Calculated properties

rVV10 predicts that AlGaTe3 (Cmc21) has a hole eff. mass (directional harmonic avg.) of 0.467 mₑ, a VRH shear modulus G of 12.56 GPa, an E_Hill of 33.17 GPa and a VRH Poisson's ratio of 0.320.
GGA-PBEsol gives Ag2Al2S2TeSe (P1, #1) a hole eff. mass (directional harmonic avg.) of 0.361 mₑ, a VRH shear modulus G of 19.04 GPa, an E_Hill of 51.78 GPa, a VRH Poisson's ratio of 0.360 and a speed of sound (longitudinal, polycrystalline) of 4.272 km s⁻¹.
optPBE-vdW predicts that barium silver gold sulfide (BaAgAuS2) (Cmme, #67) has a hole eff. mass (directional harmonic avg.) of 0.369 mₑ.
LDA predicts that YAgSeS (Cm, #8) has a hole eff. mass (directional harmonic avg.) of 0.395 mₑ and an enthalpy of mixing ΔH_mix from the C2/m end members YAgS2 and YAgSe2 of 8.029 meV/atom.
MGGAC gives MgZn3STeSe2 (Pmm2, #25) (remark: doubtful) a hole eff. mass (directional harmonic avg.) of 0.625 mₑ.
GGA-PBEsol predicts that ordered K0.2Na0.8I (R-3m, #166) has a hole eff. mass (directional harmonic avg.) of 0.856 mₑ, a VRH shear modulus G of 8.39 GPa, an E_Hill of 21.42 GPa, a C11 of 25.94 GPa and a C12 of 9.51 GPa.
HSE06 predicts that cadmium aluminum indium oxide (Cd2AlIn3O8) (R-3m, #166) (remark: doubtful) has a hole eff. mass (directional harmonic avg.) of 1.409 mₑ.
GGA-PBEsol predicts that magnesium mercury zinc telluride (MgHg2ZnTe4) (Pmm2, #25) has a hole eff. mass (directional harmonic avg.) of 0.085 mₑ, a VRH shear modulus G of 14.98 GPa, an E_Hill of 40.15 GPa, a VRH Poisson's ratio of 0.340 and a speed of sound (longitudinal, polycrystalline) of 3.108 km s⁻¹.